Computed values

r2SCAN meta-GGA predicts that Cr$_{3}$Cs$_{2}$Se$_{4}$ (Cm, monoclinic) has a volume per atom of 30.5 A^3/atom. r2SCAN meta-GGA gives the Co$_{2}$LiSi(210) surface (Fm-3m, cubic) (non-spin-polarized) a γ$_{surf}$ of 2.44 J m-2. r2SCAN+rVV10 gives CO$_{4}$Zr (C2, monoclinic) (non-spin-polarized) a volume per atom of 12.6 A^3/atom. r2SCAN meta-GGA predicts that GaO$_{4}$Rb$_{2}$Tl (I-4, tetragonal) has a volume per atom of 18.1 A^3/atom. r2SCAN meta-GGA predicts that GeSi$_{2}$Sn (I-42d, tetragonal) has a magnetization M of 0.00 μB/atom. r2SCAN meta-GGA predicts that O$_{5}$RuSr$_{3}$ (Pnma, orthorhombic) has a magnetization M of 0.00 μB/atom. r2SCAN+U gives F$_{11}$K$_{3}$Li$_{2}$Ti$_{2}$ (C2/m, monoclinic) a shear modulus G of 24 GPa and a Young modulus of 62 GPa. r2SCAN+rVV10 predicts that As$_{2}$SeSn$_{4}$ (C2/m, monoclinic) has a theoretical density of 6.52 g cm⁻³, an energy relative to competing phases of 28 meV atom⁻¹, an atomization energy per atom of 3.41 eV per atom and a total density of states (TDOS) at E$_{F}$ of 0.20 per eV per atom. r2SCAN+U predicts that Fe$_{3}$Mn$_{12}$NaNiO$_{36}$W$_{6}$ (P1, triclinic) has a theoretical density of 6.37 g cm⁻³ and an energy relative to competing phases of 41 meV atom⁻¹. r2SCAN+rVV10 predicts that Ag$_{3}$As$_{2}$K$_{3}$ (R-3m, rhombohedral) has a theoretical density of 4.56 g cm⁻³, an energy relative to competing phases of -31 meV atom⁻¹ and an atomization energy per atom of 2.72 eV per atom. r2SCAN+DMFT at 600 K with a fixed double counting, paramagnetic gives La2Co3NiB4 (C222) (double counting: fixed, bands: r2scan, kelvin: 600) a computed paramagnetic-phase band gap from dynamical mean-field theory of 0.0 eV, a ratio of the DMFT effective mass to the band mass of 1.12, a γ$_{DMFT}$ per f.u. of 8.9 mJ/(mol K²), a largest PM-state long-lived site magnetic moment along one axis calculated with DMFT of 0.06 μ_B and a largest equal-time local moment along one axis in DMFT of 1.39 μ_B. r2SCAN meta-GGA predicts that the (211) surface of CoRhIn2 (Fm-3m) has a work function φ of 4.37 eV. PBEsol+DMFT at 600 K, paramagnetic gives MnN$_{3}$Th (Pm-3m, cubic) (double counting: following, bands: pbesol, kelvin: 600) a computed paramagnetic-phase band gap from dynamical mean-field theory of 0.0 eV, a ratio of the DMFT effective mass to the band mass of 2.79, a γ$_{DMFT}$ per f.u. of 35.5 mJ/(mol K²), a largest PM-state long-lived site magnetic moment along one axis calculated with DMFT of 1.61 μ_B and a largest equal-time local moment along one axis in DMFT of 2.37 μ_B. r2SCAN+U predicts that ZnCoO2 (R3m) has a computed direct gap E$_{g}$^dir of 1.40 eV. r2SCAN meta-GGA predicts that AuF$_{6}$HfIn (P-1, triclinic) (non-spin-polarized) has a volume per atom of 14.9 A^3/atom. r2SCAN meta-GGA gives the AlFe$_{2}$Ir$_{4}$Mg(110) surface (I4$_{1}$/amd, tetragonal) a work function φ of 4.80 eV. r2SCAN meta-GGA gives AlTi2N3 (I4/mmm) a heat of formation of -1.70 eV per atom. r2SCAN meta-GGA predicts that AlTiTaN4 (I4/mmm) has a computed bandgap energy of 0.00 eV. r2SCAN meta-GGA gives Mn2InC (R-3m) a site magnetic moment (max.) of 2.43 μ_B, a magnetization of 0.00 T, a Fermi-level spin polarization magnitude of 0.00 % and an energy by which FM order is favored over the best competing order of -36.1 meV per magnetic atom. r2SCAN meta-GGA predicts that GdLa$_{5}$O$_{8}$ (P3m1, trigonal) has a heat of formation of -3.49 eV per atom. r2SCAN meta-GGA gives BaRuO4 (P21/c) an E(lowest non-altermagnetic order) − E(lowest altermagnetic order) of -4.3 meV per magnetic atom. r2SCAN meta-GGA gives CoMoSi (Imma, orthorhombic) a volume per atom of 12.0 A^3/atom. r2SCAN meta-GGA gives Al$_{2}$Mo$_{2}$O$_{7}$ (P-1, triclinic) a magnetization M of 0.00 μB/atom. HSE06 hybrid DFT predicts that Ni$_{2}$O$_{7}$V$_{2}$ (C2/c, monoclinic) has a computed direct gap E$_{g}$^dir of 3.88 eV, a theoretical density of 3.77 g cm⁻³ and an energy relative to competing phases of 10 meV atom⁻¹.